r2SCAN-L gives MoPt3Si2 in P4/mmm an energy of formation of -0.1 eV/atom. r2SCAN+rVV10 predicts that C18H19F2FeN6O3S2 in Cc (remark: doubtful: the run may have ended in a false, metastable or unconverged electronic or spin state) has an energy of formation of -0.3 eV/atom. PBEsol predicts that ZrNb2Ti3Ge2Si in Amm2 has an energy of formation of -0.7 eV/atom. MACE-MPA-0 (machine-learned potential) predicts that ordered Cd0.5Hg0.5Se0.25Te0.75 in P3m1 has an energy of formation of -0.3 eV/atom. PET-OMAD-S (machine-learned potential) predicts that a two-dimensional structure of ordered GeS0.5Se1.5 has an energy of formation of -0.2 eV/atom. LDA gives Sc2CI2 in P-3m1 (remark: doubtful: it includes the strain energy of another functional's geometry) an energy of formation of -1.2 eV/atom. r²SCAN predicts that HgZn5S5Se in P3m1 has an energy of formation of -0.8 eV/atom. PET-MAD-S 1.6 (machine-learned potential) predicts that TaRuCu3Pt in Cm (Cm order with 33% unlike pairs) has an energy of formation of -0.1 eV/atom.